At the GGA-PBE level, GdRhPdSn in F-43m shows a magnetic moment of 0.00 μB/atom.
According to r²SCAN, Cs2CuO3 in C2/m has a magnetic moment of 0.00 μB/atom.